First-principles data

ordered Sn₀.₇₅Si₀.₂₅O₂ in P4̄m2, No. 115 was studied in r2SCAN, where its heat of formation equals -1.74 eV atom⁻¹. Within SCAN+rVV10, B₃FeRu₂ in R32, No. 155 is found to have a heat of formation of -0.22 eV atom⁻¹. Within HSE06, ordered Hf₀.₂₅Zr₀.₅Ti₀.₂₅N in C2/m, No. 12 (remark: doubtful: it includes the strain energy of another functional's geometry) is found to have a heat of formation of -1.79 eV atom⁻¹. Fe2Rh3Cu in P-3m1 was studied in r2SCAN, where its heat of formation equals -0.17 eV atom⁻¹.